DFT results

We ran DFT-HSE06 on a rhombohedral Ge6SiC(11-20) slab (R3m, rhombohedral) (3.8 Å thick) (remark: doubtful: it includes the strain energy of another functional's geometry) and found that its E_surf is 0.63 J m⁻².
We ran DFT-r2SCAN on tetragonal AuAgIn (I4mm, tetragonal) and found that its atomic volume is 19.2 Å³ per atom.
When an orthorhombic CdZn4Se4Te(010) slab (Imm2, orthorhombic) (6.2 Å thick) is calculated with r2SCAN+D3(BJ) (remark: doubtful: it includes the strain energy of another functional's geometry), the E_surf is 0.53 J m⁻².
We ran HSE06@PBE on a rhombohedral Li2HCl(11-20) slab (R-3m, rhombohedral) (11.6 Å thick) and found that its IP is 6.15 eV.
When tetragonal Co2AlSi (P4/mmm, tetragonal) is calculated with DFT-r2SCAN, the near-Fermi-level density of states (DOS, window half-width ≈ 0.2 eV) is 0.409 states/eV per atom, the average Fermi velocity is 4.073 10⁵ m/s, the Hill-averaged shear modulus GH is 117.3 GPa, the E_VRH is 298.1 GPa, the elastic stiffness c11 is 404.6 GPa and the elastic stiffness c12 is 100.7 GPa.
When a tetragonal HfZrGa2(110) slab (I41md, tetragonal) (6.8 Å thick) is calculated with DFT-PBEsol, the avg. NN distance rNN is 2.633 Å, the film thickness measured between the outermost atomic centers is 5.523 Å and the minimum interatomic distance is 2.491 Å.
When a tetragonal LaSnSe(100) slab (P4/nmm, tetragonal) (12.5 Å thick) is calculated with PET-OMat-S (machine-learned potential), the E_surf is 0.78 J m⁻².
We ran HSEsol on the (100) surface of Ti5Au2Al (I4/mmm) (4.0 Å film) and found that its work function is 3.90 eV.
When As at the Se position in rhombohedral HfSeH2 (R3m, rhombohedral) (1 of 16 replaced) is calculated with DFT-HSE06 (remark: doubtful: it includes the strain energy of another functional's geometry), the energy of substitution is 1.82 eV.
We ran DFT-PBEsol on tetragonal BaMg2AuAg (I4mm, tetragonal) (remark: without LO-TO splitting) and found that its highest-frequency Γ mode without LO–TO splitting is 246 1/cm.
We ran MACE-MPA-0 (machine-learned potential) on H substituting for O (site 3 of 3) in thortveitite (Sc2Si2O7) (C2/m) (1 in 21) and found that its energy of substitution is 4.71 eV.
When orthorhombic CaHf2Ir2 (Fmmm, orthorhombic) is calculated with BEEF-vdW, the atomic volume is 22.4 Å³ per atom.
When a 2D sheet of orthorhombic PbO (Pnma, orthorhombic) (2 monolayers) is calculated with vdW-DF, the cleavage energy is 0.29 J m⁻².
We ran DFT-r2SCAN on cubic RuPdZnGa (F-43m, cubic) and found that its heat of formation is -0.42 eV/atom.
When orthorhombic V2Rh3Pt (Cmmm, orthorhombic) is calculated with DFT-PBEsol (remark: doubtful: it relaxed to a cell whose proportions differ from the given one's by over 8%), the atomic volume is 13.5 Å³ per atom.
We ran MACE-MPA-0 (machine-learned potential) on monoclinic Sc5SiTe5 (C2/m, monoclinic) and found that its heat of formation is -1.15 eV/atom.
We ran DFT-r2SCAN on the (0001) surface of Ba3RuN3 (P63/m) (8.2 Å film) and found that its near-Fermi-level density of states (DOS, window half-width ≈ 0.2 eV) is 1.131 states/eV per atom.
When Cd at the Ag position (site 2 of 2) in monoclinic Sc3PdAg3O8 (C2/m, monoclinic) (1 of 6 replaced) is calculated with DFT-r2SCAN, the net spin magnetic moment per cell is 1 μB and the largest atomic spin magnetic moment is 0.306 μB.
We ran DFT (LDA) on Bi at the Ta position in rhombohedral TaMoS4 (R3m, rhombohedral) (1 of 4 replaced) and found that its near-Fermi-level density of states (DOS, window half-width ≈ 0.4 eV) is 0.229 states/eV per atom.
When orthorhombic PtSiS (Pca21, orthorhombic) is calculated with DFT-HSE06 (remark: doubtful: it includes the strain energy of another functional's geometry), the heat of formation is -0.86 eV/atom.
We ran AM05 on a neutral missing Sn atom in trigonal Sc3RhIn3Sn2 (P31m, trigonal) (periodic cell with 27 atoms) and found that its near-Fermi-level density of states (DOS, window half-width ≈ 0.4 eV) is 0.515 states/eV per atom.
When a hexagonal Zr2TiNbN4(11-20) slab (P-6m2, hexagonal) (6.1 Å thick) is calculated with r2SCAN+rVV10 (remark: doubtful: it includes the strain energy of another functional's geometry), the E_surf is 2.75 J m⁻².
We ran DFT-r2SCAN on a rhombohedral Cs3GaF6(11-20) slab (R-3, rhombohedral) (13.4 Å thick) and found that its E_surf is 0.26 J m⁻².
When the (010) surface of HgZnS2 (Pmc21) (6.9 Å film) is calculated with DFT-PBEsol, the CBM depth below vacuum is 4.37 eV.